Calculated properties

RPBE gives interstitial H next to a vacancy of Cu in CuAl in C2/m (vacancy on the 4i Cu site whose nearest neighbor is Al at 2.49 Å, cell with β = 125°) (remark: not checked against measurements) a relative formation energy of H (most stable site = 0) under extreme Cu-rich conditions, at which a native defect forms at no energy cost of 0.19 eV, a relative formation energy of H (most stable site = 0) under extreme Al-rich conditions, at which a native defect forms at no energy cost of 0.00 eV and a formation energy relative to the most stable H site, at the midpoint of the chemical potential range of 0.00 eV.

RPBE gives interstitial H next to a vacancy of Al in CuAl2 in I4/mcm (remark: not checked against measurements) a relative formation energy of H (most stable site = 0) under extreme Cu-rich conditions, at which a native defect forms at no energy cost of 0.78 eV, a relative formation energy of H (most stable site = 0) under extreme Al-rich conditions, at which a native defect forms at no energy cost of 1.15 eV and a formation energy relative to the most stable H site, at the midpoint of the chemical potential range of 0.97 eV.